Compound	Space group	Functional	Result
Ca2NiPtP2	#26	hybrid DFT (HSE06)	calculated E_g (direct) 0.48 eV
CaGaGeH	#156	DFT (r2SCAN)	incompressibility 57 GPa
AgZnInTe3	#8	r²SCAN+rVV10	cell volume per atom 32 A^3/atom
Ag2CdSnTe3S	Cm	HSE06 with spin-orbit coupling where it matters, at 300 K	HSE06 density-of-states hole mass m_dh 0.41 m₀